First-principles data

| crystal | symmetry | functional | result |
|---|---|---|---|
| NaGaS3 | P21 | r²SCAN | average Bader charge of Na 0.87 e; average Bader charge of Ga 1.29 e; average Bader charge of S -0.72 e |
| LiMgIrCl6 | P-31c | r²SCAN | average Bader charge of Li 0.93 e; average Bader charge of Mg 1.73 e; average Bader charge of Ir 1.06 e; average Bader charge of Cl -0.62 e |
| CdCo2F6 | P-31m | r2SCAN+U | average Bader charge of Cd 1.54 e; average Bader charge of Co 1.55 e; average Bader charge of F -0.77 e |
| C16H16ClMnN2O3 | P21 | r2SCAN+rVV10 | average Bader charge of N -1.31 e; average Bader charge of H 0.14 e; average Bader charge of Mn 1.76 e; average Bader charge of C 0.19 e; average Bader charge of O -1.23 e; average Bader charge of Cl -0.74 e |
| La2CoO5 | Pnma | r2SCAN+U | average Bader charge of La 2.17 e; average Bader charge of Co 1.67 e; average Bader charge of O -1.20 e |
| ZnV3O8 | Cm | r2SCAN+U | average Bader charge of Zn 1.44 e; average Bader charge of V 2.33 e; average Bader charge of O -1.05 e |
| Rb2Ag2ThTe4 | C2/m | r2SCAN+rVV10 | average Bader charge of Rb 0.79 e; average Bader charge of Ag 0.09 e; average Bader charge of Th 2.05 e; average Bader charge of Te -0.95 e |
| Gd2TiO5 | Pnma | r²SCAN | average Bader charge of Gd 2.17 e; average Bader charge of Ti 2.32 e; average Bader charge of O -1.33 e |
| Tl2Cu2ThTe4 | C2/m | r2SCAN+rVV10 | average Bader charge of Tl 0.50 e; average Bader charge of Cu 0.19 e; average Bader charge of Th 1.99 e; average Bader charge of Te -0.84 e |
| Cr7C3 | Pnma | r²SCAN | average Bader charge of Cr 0.70 e; average Bader charge of C -1.62 e |
| RbNaThSe3 | P21/m | r2SCAN+rVV10 | average Bader charge of Rb 0.78 e; average Bader charge of Na 0.86 e; average Bader charge of Th 2.23 e; average Bader charge of Se -1.29 e |
| Ca3Ir6P5 | Pmmn | r²SCAN | average Bader charge of Ca 1.39 e; average Bader charge of Ir -0.51 e; average Bader charge of P -0.22 e |
| AgTeSe3 | C2/m | r2SCAN+rVV10 | average Bader charge of Ag 0.34 e; average Bader charge of Te 0.61 e; average Bader charge of Se -0.32 e |
| ZrTaTe4 | C2/m | r2SCAN+rVV10 | average Bader charge of Zr 1.67 e; average Bader charge of Ta 1.38 e; average Bader charge of Te -0.76 e |
| TaNbMo | Fmm2 | r²SCAN | average Bader charge of Ta 0.13 e; average Bader charge of Nb 0.26 e; average Bader charge of Mo -0.38 e |
| Pd8AlTe2 | C2/m | r²SCAN | average Bader charge of Pd -0.32 e; average Bader charge of Al 1.94 e; average Bader charge of Te 0.31 e |